Within r2SCAN with HSE06 band edges, oxygen-site nitrogen in AuOF in R-3, #148 is found to have an emission linewidth at 300 K for hole capture by the -1 charge state of 0.45 eV.
Substitutional oxygen in trigonal Se was studied in r2SCAN+rVV10 with HSE06 band edges, where its emission linewidth at 300 K for hole capture by the -1 charge state equals 0.37 eV.